CaCu4P2 in No. 166 by PET-MAD-S 1.6 (machine-learned potential) → elastic stiffness coefficient c44 26.75 GPa, Poisson's ratio from the Hill-averaged bulk and shear moduli 0.351, longitudinal wave velocity of the polycrystalline aggregate 4.827 km/s, speed of sound (shear waves, polycrystal) 2.311 km/s, θD^el 315.7 K
LaIrCoO6 in P312 by MACE-MPA-0 (machine-learned potential) → elastic stiffness coefficient c44 42.04 GPa, Poisson's ratio from the Hill-averaged bulk and shear moduli 0.356, longitudinal wave velocity of the polycrystalline aggregate 4.947 km/s, speed of sound (shear waves, polycrystal) 2.342 km/s, θD^el 332.6 K
IrNiCu3Al5 in P4mm by MACE-MPA-0 (machine-learned potential) → elastic stiffness coefficient c44 90.21 GPa, Poisson's ratio from the Hill-averaged bulk and shear moduli 0.346, longitudinal wave velocity of the polycrystalline aggregate 5.532 km/s, speed of sound (shear waves, polycrystal) 2.686 km/s, θD^el 382.4 K
RbLiHgSe2 in No. 119 by SevenNet-0 (machine-learned potential) → elastic stiffness coefficient c44 5.01 GPa, Poisson's ratio from the Hill-averaged bulk and shear moduli 0.307, longitudinal wave velocity of the polycrystalline aggregate 2.346 km/s, speed of sound (shear waves, polycrystal) 1.237 km/s, θD^el 135.4 K
AgIn3Sb2Se2 in P-4m2 by MACE-MPA-0 (machine-learned potential) → elastic stiffness coefficient c44 19.42 GPa, Poisson's ratio from the Hill-averaged bulk and shear moduli 0.348, longitudinal wave velocity of the polycrystalline aggregate 3.292 km/s, speed of sound (shear waves, polycrystal) 1.590 km/s, θD^el 166.5 K
La2Pd4GeSb3 in P-4m2 by SevenNet-0 (machine-learned potential) → elastic stiffness coefficient c44 20.10 GPa, Poisson's ratio from the Hill-averaged bulk and shear moduli 0.415, longitudinal wave velocity of the polycrystalline aggregate 3.801 km/s, speed of sound (shear waves, polycrystal) 1.450 km/s, θD^el 173.7 K
Ag3Cd in No. 221 by optPBE-vdW → elastic stiffness coefficient c44 36.28 GPa, Poisson's ratio from the Hill-averaged bulk and shear moduli 0.365, longitudinal wave velocity of the polycrystalline aggregate 3.401 km/s, speed of sound (shear waves, polycrystal) 1.568 km/s, θD^el 197.7 K
Fe3PdNi12 in No. 123 by PET-OMat-S (machine-learned potential) → elastic stiffness coefficient c44 125.0 GPa, Poisson's ratio from the Hill-averaged bulk and shear moduli 0.283, longitudinal wave velocity of the polycrystalline aggregate 5.762 km/s, speed of sound (shear waves, polycrystal) 3.169 km/s, θD^el 469.3 K
TaCoNi2Al4 in No. 123 by PET-OMat-S (machine-learned potential) → elastic stiffness coefficient c44 101.5 GPa, Poisson's ratio from the Hill-averaged bulk and shear moduli 0.303, longitudinal wave velocity of the polycrystalline aggregate 5.716 km/s, speed of sound (shear waves, polycrystal) 3.036 km/s, θD^el 426.1 K
Ge6SSe3Te2 in No. 156 by PET-MAD-S 1.6 (machine-learned potential) → elastic stiffness coefficient c44 32.47 GPa, Poisson's ratio from the Hill-averaged bulk and shear moduli 0.217, longitudinal wave velocity of the polycrystalline aggregate 3.392 km/s, speed of sound (shear waves, polycrystal) 2.038 km/s, θD^el 230.7 K
PbBi2O6 in No. 162 by MACE-MPA-0 (machine-learned potential) → elastic stiffness coefficient c44 28.96 GPa, Poisson's ratio from the Hill-averaged bulk and shear moduli 0.299, longitudinal wave velocity of the polycrystalline aggregate 3.678 km/s, speed of sound (shear waves, polycrystal) 1.968 km/s, θD^el 255.8 K
Ir3Te2 in No. 155 by PET-OMat-S (machine-learned potential) → elastic stiffness coefficient c44 24.94 GPa, Poisson's ratio from the Hill-averaged bulk and shear moduli 0.375, longitudinal wave velocity of the polycrystalline aggregate 3.802 km/s, speed of sound (shear waves, polycrystal) 1.699 km/s, θD^el 208.8 K
Co2PdPt4 in No. 107 by EAM (force field) → elastic stiffness coefficient c44 92.74 GPa, Poisson's ratio from the Hill-averaged bulk and shear moduli 0.375, longitudinal wave velocity of the polycrystalline aggregate 4.438 km/s, speed of sound (shear waves, polycrystal) 1.986 km/s, θD^el 278.1 K
Ni5Cu in No. 187 by EAM (force field) → elastic stiffness coefficient c44 53.46 GPa, Poisson's ratio from the Hill-averaged bulk and shear moduli 0.291, longitudinal wave velocity of the polycrystalline aggregate 5.239 km/s, speed of sound (shear waves, polycrystal) 2.845 km/s, θD^el 422.9 K
MgCd2HgS4 in No. 156 by PET-OMat-S (machine-learned potential) → elastic stiffness coefficient c44 16.07 GPa, Poisson's ratio from the Hill-averaged bulk and shear moduli 0.350, longitudinal wave velocity of the polycrystalline aggregate 4.024 km/s, speed of sound (shear waves, polycrystal) 1.933 km/s, θD^el 219.6 K
Au2In2SnSb in No. 160 by MACE-MPA-0 (machine-learned potential) → elastic stiffness coefficient c44 14.95 GPa, Poisson's ratio from the Hill-averaged bulk and shear moduli 0.410, longitudinal wave velocity of the polycrystalline aggregate 2.843 km/s, speed of sound (shear waves, polycrystal) 1.112 km/s, θD^el 126.7 K
Pt5Ni3 in No. 119 by EAM (force field) → elastic stiffness coefficient c44 86.86 GPa, Poisson's ratio from the Hill-averaged bulk and shear moduli 0.375, longitudinal wave velocity of the polycrystalline aggregate 4.219 km/s, speed of sound (shear waves, polycrystal) 1.885 km/s, θD^el 267.3 K
B2 TiRu in Pm-3m by DFT-HSE06 → elastic stiffness coefficient c44 107.8 GPa, Poisson's ratio from the Hill-averaged bulk and shear moduli 0.265, longitudinal wave velocity of the polycrystalline aggregate 6.982 km/s, speed of sound (shear waves, polycrystal) 3.949 km/s, θD^el 539.2 K
MgBeZn4Se6 in No. 156 by SevenNet-0 (machine-learned potential) → elastic stiffness coefficient c44 20.21 GPa, Poisson's ratio from the Hill-averaged bulk and shear moduli 0.328, longitudinal wave velocity of the polycrystalline aggregate 4.406 km/s, speed of sound (shear waves, polycrystal) 2.230 km/s, θD^el 261.2 K
Pb2CoPO6 in No. 225 by DFT-PBEsol → elastic stiffness coefficient c44 100.4 GPa, highest spin magnetic moment among all atomic sites 2.784 μB, Poisson's ratio from the Hill-averaged bulk and shear moduli 0.341, longitudinal wave velocity of the polycrystalline aggregate 5.293 km/s, speed of sound (shear waves, polycrystal) 2.603 km/s, θD^el 393.4 K
Fe3Co5Pd2 in No. 156 by EAM (force field) → elastic stiffness coefficient c44 45.62 GPa, Poisson's ratio from the Hill-averaged bulk and shear moduli 0.360, longitudinal wave velocity of the polycrystalline aggregate 4.932 km/s, speed of sound (shear waves, polycrystal) 2.303 km/s, θD^el 336.1 K
Cd5Hg2S6Se in No. 160 by Stillinger-Weber (force field) → elastic stiffness coefficient c44 31.45 GPa, Poisson's ratio from the Hill-averaged bulk and shear moduli 0.262, longitudinal wave velocity of the polycrystalline aggregate 4.304 km/s, speed of sound (shear waves, polycrystal) 2.446 km/s, θD^el 275.6 K
AgScF4 in P4/mmm by PET-MAD-S 1.6+D3(BJ) (machine-learned potential) → elastic stiffness coefficient c44 29.64 GPa, Poisson's ratio from the Hill-averaged bulk and shear moduli 0.311, longitudinal wave velocity of the polycrystalline aggregate 5.715 km/s, speed of sound (shear waves, polycrystal) 2.990 km/s, θD^el 430.1 K
ZnGeH6 in R-3 by SevenNet-l3i5 (machine-learned potential) → elastic stiffness coefficient c44 15.31 GPa, Poisson's ratio from the Hill-averaged bulk and shear moduli 0.269, longitudinal wave velocity of the polycrystalline aggregate 3.872 km/s, speed of sound (shear waves, polycrystal) 2.178 km/s, θD^el 331.6 K
Sc3Co2Zn in P4/mmm by PET-OMat-S (machine-learned potential) (remark: not the ground state) → elastic stiffness coefficient c44 53.42 GPa, Poisson's ratio from the Hill-averaged bulk and shear moduli 0.292, longitudinal wave velocity of the polycrystalline aggregate 5.440 km/s, speed of sound (shear waves, polycrystal) 2.946 km/s, θD^el 385.1 K
CdHgSe2 in P4/mmm by MACE-MPA-0 (machine-learned potential) → elastic stiffness coefficient c44 19.67 GPa, Poisson's ratio from the Hill-averaged bulk and shear moduli 0.324, longitudinal wave velocity of the polycrystalline aggregate 3.161 km/s, speed of sound (shear waves, polycrystal) 1.611 km/s, θD^el 185.7 K
NiAs-type titanium monosulfide by SevenNet-0 (machine-learned potential) → elastic stiffness coefficient c44 113.7 GPa, Poisson's ratio from the Hill-averaged bulk and shear moduli 0.257, longitudinal wave velocity of the polycrystalline aggregate 7.212 km/s, speed of sound (shear waves, polycrystal) 4.126 km/s, θD^el 554.5 K
ScPdGa in No. 189 by PET-OMat-S (machine-learned potential) → elastic stiffness coefficient c44 54.87 GPa, Poisson's ratio from the Hill-averaged bulk and shear moduli 0.318, longitudinal wave velocity of the polycrystalline aggregate 4.814 km/s, speed of sound (shear waves, polycrystal) 2.488 km/s, θD^el 318.9 K
NiIn2AlO6 in No. 146 by CHGNet 0.3.0 (machine-learned potential) → elastic stiffness coefficient c44 47.23 GPa, Poisson's ratio from the Hill-averaged bulk and shear moduli 0.297, longitudinal wave velocity of the polycrystalline aggregate 5.428 km/s, speed of sound (shear waves, polycrystal) 2.918 km/s, θD^el 435.0 K
Ag2Co3 in No. 139 by PET-OMat-S (machine-learned potential) → elastic stiffness coefficient c44 60.70 GPa, Poisson's ratio from the Hill-averaged bulk and shear moduli 0.366, longitudinal wave velocity of the polycrystalline aggregate 4.182 km/s, speed of sound (shear waves, polycrystal) 1.920 km/s, θD^el 268.9 K
Hg3ZnSTe3 in R3m by PET-OMat-S (machine-learned potential) → elastic stiffness coefficient c44 12.62 GPa, Poisson's ratio from the Hill-averaged bulk and shear moduli 0.327, longitudinal wave velocity of the polycrystalline aggregate 2.885 km/s, speed of sound (shear waves, polycrystal) 1.463 km/s, θD^el 152.9 K
ZnGeO3 in R32 by SevenNet-l3i5 (machine-learned potential) → elastic stiffness coefficient c44 58.62 GPa, Poisson's ratio from the Hill-averaged bulk and shear moduli 0.351, longitudinal wave velocity of the polycrystalline aggregate 6.567 km/s, speed of sound (shear waves, polycrystal) 3.147 km/s, θD^el 485.0 K